Formula  Symmetry  System  Method  Remark  ω_max(Γ) [cm-1]
GaIn₂AsSb₂  #156  -  LDA  without LO-TO splitting  217
rock-salt MgSe  Fm-3m  +1.5% uniaxial strain along [110]  r2SCAN  without LO-TO splitting  192